{"formula": "WS2", "case": "nanosheet, parallel-stacked bilayer, S on top of W", "xc": "optB88-vdW", "remark": "doubtful", "electron affinity [eV]": 4.16}
{"formula": "ordered InSe0.5S0.5", "case": "nanosheet, bilayer, one layer rotated by 180°, Se directly above S", "xc": "DFT-LDA", "calculated smallest direct gap [eV]": 1.210}
{"formula": "Ni2PdFe", "sg": "P4/mmm, #123", "xc": "GGA-PBEsol", "net magnetic moment [μB/atom]": 1.16}
{"formula": "NiCuRu4", "sg": "P-3m1, #164", "case": "superlattice with a 2 + 2 repeat", "xc": "PET-OMat-S (machine-learned potential)", "formation energy [eV/atom]": 0.17}
{"formula": "AuAg", "sg": "P4/nmm, #129", "case": "superlattice with a 2 + 2 repeat", "xc": "GGA-PBEsol", "remark": "doubtful: the k-mesh, or the interpolation on it, may be too coarse", "density of states within about 0.4 eV of the Fermi level [states/eV per atom]": 0.286}
{"formula": "ordered Si0.5Ge0.5O2", "sg": "F-43m, #216", "case": "superlattice with a 1 + 1 repeat", "xc": "r²SCAN", "mean electron effective mass [m_e]": 0.50}
{"formula": "ScBiSe2Te", "case": "sheet, two layers, parallel, Te over a deeper Se", "xc": "PBE+D3(BJ)", "lattice constant a [Å]": 4.045, "mean distance to the nearest neighbour [Å]": 2.825, "height between the outermost atoms [Å]": 16.52, "spacing of the two layers' centres [Å]": 9.744}
{"formula": "CuNiTi2", "sg": "P4/nmm, #129", "xc": "GGA-PBE", "density of states within about 0.4 eV of the Fermi level [states/eV per atom]": 0.845}
{"formula": "MoVN2", "sg": "P-6m2, #187", "xc": "PET-OMat-S (machine-learned potential)", "formation energy [eV/atom]": -0.85}
{"formula": "orthorhombic RhSi", "xc": "HSE", "calculated band gap [eV]": 0.00}
{"formula": "AgCsO", "sg": "Cmcm, #63", "xc": "r2SCAN+D3(BJ)", "hole mass (harmonic mean over directions) [m_e]": 0.708}
{"formula": "Bi2Te2S", "case": "nanosheet", "xc": "PBE+D3(BJ)", "calculated band gap [eV]": 0.97}
{"formula": "HfZrSnSiO8", "sg": "I-4m2", "case": "1 + 1 superlattice", "xc": "GGA-PBE", "formation energy [eV/atom]": -2.72}
{"formula": "Sn2NiCoCu4", "sg": "Amm2, #38", "case": "superlattice with a 1 + 1 repeat", "xc": "GGA-PBE", "formation energy [eV/atom]": 0.00}
{"formula": "ordered CoS0.5Se0.5", "sg": "P-6m2, #187", "xc": "GGA-PBE", "density [g/cm³]": 7.012, "mean distance to the nearest neighbour [Å]": 2.372, "lattice constant a [Å]": 3.467, "lattice constant c [Å]": 5.208, "mean distance from Co to its 8 nearest neighbours [Å]": 2.442}
{"formula": "ordered MoTe0.5S0.5Se", "sg": "R3m, #160", "case": "superlattice with a 1 + 1 repeat", "xc": "PET-OMAD-S+D3(BJ) (machine-learned potential)", "elastic constant C44 [GPa]": 28.91, "Poisson's ratio (Hill average)": 0.244}